{"compound": "hexagonal BCdLiO₃", "system": "neutral cadmium vacancy, 36-atom simulation cell, with respect to the elemental phases", "method": "DFT (r2SCAN)", "formation enthalpy [eV]": 5.34}
{"compound": "orthorhombic ordered Hf₀.₆Ti₀.₄C", "space_group": "Immm", "method": "DFT (PBEsol)", "enthalpy of formation [eV per atom]": -0.94}
{"compound": "rhombohedral Ga₄NiPd₃", "space_group": "R3", "system": "manganese atom occupying a nickel lattice site, site fraction 1/4", "method": "DFT (r2SCAN)", "lattice parameter a [Å]": 6.887, "cell parameter along the c axis [Å]": 8.405, "average distance from the impurity site to the 13 nearest atoms [Å]": 2.828, "relative variation of the volume per atom [%]": 1.536}
{"compound": "triclinic HgPb₂Sn₃Te₆", "space_group": "P1̄", "system": "gallium atom occupying a lead lattice site, site fraction 1/6", "method": "DFT (r2SCAN)", "lattice parameter a [Å]": 4.473, "b lattice parameter [Å]": 8.908, "cell parameter along the c axis [Å]": 10.14, "average distance from the impurity site to the 6 nearest atoms [Å]": 3.116, "relative variation of the volume per atom [%]": -1.537}
{"compound": "W3SiO8", "space_group": "Immm", "method": "DFT (PBEsol)", "volume per atom [Å3/atom]": 10.2}
{"compound": "fluorite-type In₂Pt", "system": "(311) face, slab thickness = 7.7 Å", "method": "DFT (LDA)", "WF [eV]": 4.44}
{"compound": "rhombohedral Cu₃KP₂Rb₂", "space_group": "R3̄m", "method": "DFT (PBEsol)", "average high-frequency dielectric constant": 7.035, "polarization-averaged long-wavelength refractive index": 2.652}
{"compound": "rhombohedral ordered Rb₀.₅K₀.₅PbI₃", "space_group": "R3", "method": "r2SCAN+rVV10", "calculated largest energy gap near the Fermi level [eV]": 2.304, "calculated energy gap between occupied and unoccupied states [eV]": 2.304}
{"compound": "monoclinic ordered HfS₁.₂₅Te₀.₇₅", "space_group": "Pm", "system": "neutral hafnium self-interstitial, 24-atom simulation cell, with respect to the elemental phases", "method": "TM", "remark": "doubtful: it includes the strain energy of another functional's geometry", "formation enthalpy [eV]": -0.68}
{"compound": "hexagonal Ge₂SiTi₃Zr₃", "space_group": "P6̄2m", "system": "(101̄0) face, slab thickness = 18.2 Å", "method": "DFT (r2SCAN)", "mean nearest-neighbour distance [Å]": 2.665, "geometric slab thickness excluding atomic radii [Å]": 16.73, "shortest interatomic contact [Å]": 2.518}
{"compound": "Ba2YInAg2S2Se4", "space_group": "C2/m", "method": "rSCAN", "remark": "doubtful: it includes the strain energy of another functional's geometry", "enthalpy of formation [eV per atom]": -1.47}
{"compound": "monoclinic CdSn₅Te₆", "space_group": "C2/m", "system": "neutral hydrogen interstitial, supercell size: 36 atoms", "method": "hybrid DFT (HSE06)", "calculated energy gap between occupied and unoccupied states [eV]": 0.000}
{"compound": "tetragonal Ag₂GeMgO₄", "space_group": "I4̄", "system": "(100) face, slab thickness = 12.5 Å", "method": "DFT (PBEsol)", "conduction band minimum below the vacuum level [eV]": 5.56}
{"compound": "cubic Au₂GaZr", "space_group": "Fm3̄m", "system": "(110) face, slab thickness = 4.6 Å", "method": "hybrid DFT (HSE06)", "calculated VBM–CBM gap [eV]": 0.00}
{"compound": "Ge2Si7C", "space_group": "Imm2", "method": "AM05", "G_VRH [GPa]": 60.51, "Young's modulus (Voigt–Reuss–Hill average) [GPa]": 150.6, "Poisson's ratio (Hill)": 0.244, "empirical Vickers hardness estimate [GPa]": 9.138}
{"compound": "tetragonal La₁₂ScY₃", "space_group": "P4/mmm", "system": "neutral lanthanum vacancy (site 3 of 5), 32-atom simulation cell, with respect to the elemental phases", "method": "DFT (r2SCAN)", "formation enthalpy [eV]": 1.74}